When tetragonal Tl2CdGeS4 [I-42m] is calculated with PET-MAD-S 1.6 (machine-learned potential), the bulk modulus K is 30 GPa. When a neutral selenium antisite on the tellurium site (Se_Te) (site 2 of 3) in trigonal Ta2Pt2Se5Te3 [P3m1] (36-atom supercell, referenced to the pure elements) is calculated with r²SCAN+D3(BJ), the formation energy E_f is -0.67 eV.